{"compound": "rubidium orthoborate (Rb3BO3)", "space_group": "#14", "method": "r²SCAN", "energy above the hull (EAH) [meV/atom]": 0.0, "cohesive energy (E_coh) [eV/atom]": 4.47, "mass per unit volume [g/cm³]": 3.89}
{"compound": "Ca3PdSn3Bi2", "space_group": "#189", "method": "r²SCAN+rVV10", "average partial charge on calcium by Bader partitioning [e]": 1.39, "average partial charge on palladium by Bader partitioning [e]": -0.97, "average partial charge on tin by Bader partitioning [e]": -0.28, "average partial charge on bismuth by Bader partitioning [e]": -1.19}
{"compound": "CaPaF6", "space_group": "#225", "method": "r²SCAN", "depth of the other spin channel's band edge below the valence band maximum [eV]": 5.65, "CBM offset between the two spin channels [eV]": 0.03}
{"compound": "Sr3Al", "space_group": "#123", "method": "r²SCAN", "NN Sr–Al separation [Å]": 3.44, "Sr–Sr nearest-neighbor distance [Å]": 3.79}